Computed values

## 4H-SiC (P63mc), As on Si's site next to Si on C's site, 4H polytype, charge 0, spin 1/2, on the hexagonal site of C and the quasi-cubic site of Si, about Cs symmetry, nucleus: Si with 4 C at 1.86 to 1.89 Å, 2.81 Å from the atom with the most spin, mean of 2 alike
DD-PBE0 on HSE06 geometries results
remark: this charge is never the stable one; the isotropic part lacks core polarization
A_iso(²⁹Si): -15.5 MHz
²⁹Si anisotropic hyperfine parameter b (with A∥ = a + 2b): -0.67 MHz